Computed values

1. HCl adsorbed on clean Si(100)-p(2×2) with tilted dimers, 1.7 molecules nm⁻², 1.18 nm² slab cell: r2SCAN+rVV10 (remark: from a provisional projection) mean Cl-Si ICOHP (added Cl bonded to 1 Si) -7.01 eV, mean Cl-Si bond order ICOBI (added Cl bonded to 1 Si) 0.88
2. 4H-SiC(0001), with one H on each top Si atom, after adsorbing 3.1 HCl per nm², 0.98 nm² slab cell: r2SCAN+rVV10 (remark: a rebuilt layer, which a real surface needn't reach; from a provisional projection; on the hexagonally stacked one of this polytype's two terraces) mean Cl-Si ICOHP (added Cl bonded to 1 Si) -7.34 eV, mean Cl-Si bond order ICOBI (added Cl bonded to 1 Si) 0.87